First-principles data

ZnP2 (space group Pna21) was studied in HSEsol+SOC (remark: without LO-TO splitting), where its top optical phonon equals 495 cm-1.
Within PBEsol, Mo2TiNb2 (space group I4/mmm, #139) (remark: without LO-TO splitting) is found to have a top optical phonon of 237 cm-1.
Within PET-OMAD-S (machine-learned potential), Sn2Ge2PAs3 (space group C2, #5) (remark: without LO-TO splitting) is found to have a top optical phonon of 338 cm-1.
Within PBEsol, FePt2Cd (space group P4/mmm) (remark: without LO-TO splitting) is found to have a top optical phonon of 260 cm-1.